{"formula": "HgIn₂Se₄ (mercury indium selenide)", "sg": "P2₁/m", "xc": "derived from a calculation of effective masses (r²SCAN on HSE06+D3's structure, without spin-orbit coupling)", "average intralayer effective mass of electrons at the r²SCAN level [m_e]": 0.10}
{"formula": "CdS (cadmium monosulfide)", "sg": "P3m1", "xc": "derived from a calculation of effective masses (r²SCAN on HSE06+D3's structure, without spin-orbit coupling)", "average intralayer effective mass of electrons at the r²SCAN level [m_e]": 0.16}
{"formula": "Zn2SeBr2", "sg": "I-4m2", "xc": "derived from a calculation of effective masses (r²SCAN on HSE06+D3's structure, without spin-orbit coupling)", "average intralayer effective mass of electrons at the r²SCAN level [m_e]": 0.24}
{"formula": "GaOI", "sg": "Pca2₁", "xc": "DFT-r2SCAN", "average intralayer effective mass of electrons at the r²SCAN level [m_e]": 0.33}